First-principles data

| crystal | symmetry | theory | result |
|---|---|---|---|
| Na₂NiBr₅ | I4mm, #107 | PBE0 | max. atomic spin moment ms 1.078 Bohr magnetons |
| RbNaCd₂P₂ | P4mm, #99 | MS1 | ΔEf -0.31 eV per atom |